orthorhombic MoO3(100) covered by monoclinic NbTe2(20-1) by r2SCAN+rVV10 => shortest interfacial contact distance 3.08 Å, interface dipole barrier -1.54 eV
I41/amd YSi2(001) on P-3m1 BaMg2As2(10-11) by r2SCAN+rVV10 => shortest interfacial contact distance 2.40 Å, interface dipole barrier 1.39 eV
ε-ZnO2H2(101) covered by AuCu3-type TmIn3(100) by r2SCAN+rVV10 => shortest interfacial contact distance 2.15 Å, interface dipole barrier 0.20 eV
spinel ZnRh2O4(100) covered by monoclinic Co2Al9(001) by r2SCAN+rVV10 => shortest interfacial contact distance 1.82 Å, interface dipole barrier -0.62 eV
Pm-3m LaMg(100) on R-3m Sr2NI(10-11) by r2SCAN+rVV10 => shortest interfacial contact distance 2.36 Å, interface dipole barrier 0.53 eV
trigonal Ho2O2Se(0001) covered by orthorhombic Cu2SnTe3(101) by r2SCAN+rVV10 => shortest interfacial contact distance 2.01 Å, interface dipole barrier 0.46 eV
monoclinic Sc2Si2O7(010) covered by orthorhombic NiGe(001) by r2SCAN+rVV10 => shortest interfacial contact distance 1.93 Å, interface dipole barrier 1.51 eV
trigonal MgI2(0001) covered by hexagonal PtSb(10-10) by r2SCAN+rVV10 => shortest interfacial contact distance 3.74 Å, interface dipole barrier 0.26 eV
cubic GaAs(110) covered by delafossite PtCoO2(01-12) by r2SCAN+rVV10 => shortest interfacial contact distance 1.93 Å, interface dipole barrier 0.66 eV
P63/mmc Sr(0001) on P-3m1 Ba5Nb4O15(0001) by r2SCAN+rVV10 => shortest interfacial contact distance 2.28 Å, interface dipole barrier 0.37 eV
trigonal CaMg2N2(0001) covered by fcc Cu(100) by r2SCAN+rVV10 => shortest interfacial contact distance 2.19 Å, interface dipole barrier 1.99 eV
cubic CdSe(110) covered by cubic LaPd3(110) by r2SCAN+rVV10 => shortest interfacial contact distance 2.43 Å, interface dipole barrier -0.66 eV
cubic C(110) covered by cubic CoSi(110) by r2SCAN+rVV10 => shortest interfacial contact distance 1.87 Å
orthorhombic SnS(100) covered by hcp Tl(0001) by r2SCAN+rVV10 => shortest interfacial contact distance 3.32 Å, interface dipole barrier -0.05 eV
Im-3m Mo(100) on Pca21 ZrO2(100) by r2SCAN+rVV10 => shortest interfacial contact distance 2.02 Å, interface dipole barrier -0.63 eV
Immm V3B4(001) on Fm-3m CoO(100) by r2SCAN+rVV10 => shortest interfacial contact distance 1.89 Å
orthorhombic Ag3AsS4(010) covered by bcc W(111) by r2SCAN+rVV10 => shortest interfacial contact distance 2.28 Å, interface dipole barrier -1.29 eV
cubic BAs(110) covered by fcc Pd(110) by r2SCAN+rVV10 => shortest interfacial contact distance 2.07 Å, interface dipole barrier -0.28 eV
CdSb-type ZnAs(010) covered by monoclinic Pt3Si(10-1) by r2SCAN+rVV10 => shortest interfacial contact distance 2.32 Å, interface dipole barrier 0.33 eV
I4/mcm Ta2B(101) on Pmc21 ScAlN2(100) [wurtzite (11-20)] by r2SCAN+rVV10 => shortest interfacial contact distance 1.96 Å, interface dipole barrier -0.67 eV
Pmmn CuTe(001) on I4/mmm Ba2ZrS4(001) by r2SCAN+rVV10 => shortest interfacial contact distance 3.43 Å, interface dipole barrier 0.13 eV
orthorhombic CaH2(100) covered by C40 NbGe2(10-10) by r2SCAN+rVV10 => shortest interfacial contact distance 1.91 Å, interface dipole barrier 0.60 eV
monoclinic Ba2ZnO3(001) covered by cubic Fe(100) by r2SCAN+rVV10 => shortest interfacial contact distance 1.90 Å, interface dipole barrier 1.93 eV
cubic YN(100) covered by tetragonal ZrH2(101) by r2SCAN+rVV10 => shortest interfacial contact distance 2.23 Å, interface dipole barrier 1.14 eV
hexagonal ZnS(0001)A [4H polytype] covered by fcc Pd(111) by r2SCAN+rVV10 => shortest interfacial contact distance 2.14 Å, interface dipole barrier -0.26 eV
tetragonal BaWO4(001) covered by orthorhombic CuTe(001) by r2SCAN+rVV10 => shortest interfacial contact distance 3.26 Å, interface dipole barrier -0.13 eV
cubic Si(111) covered by hexagonal WB2(0001) by r2SCAN+rVV10 => shortest interfacial contact distance 2.47 Å
tetragonal SrO2(001) covered by cubic ScAs(100) by r2SCAN+rVV10 => shortest interfacial contact distance 1.80 Å, interface dipole barrier 0.15 eV
P63/mmc Os(0001) on P-3m1 Ge2As2Te5(0001) by r2SCAN+rVV10 => shortest interfacial contact distance 2.63 Å, interface dipole barrier 1.18 eV
trigonal CaMg2Sb2(10-11) covered by NaCl-type ThGe(100) by r2SCAN+rVV10 => shortest interfacial contact distance 2.66 Å, interface dipole barrier 0.42 eV
cubic Cs2PbCl6(100) covered by tetragonal TiAl3(112) by r2SCAN+rVV10 => shortest interfacial contact distance 2.26 Å, interface dipole barrier -0.68 eV
rhombohedral LaAlO3(10-14) covered by cubic Ca(110) by r2SCAN+rVV10 => shortest interfacial contact distance 2.35 Å, interface dipole barrier -0.10 eV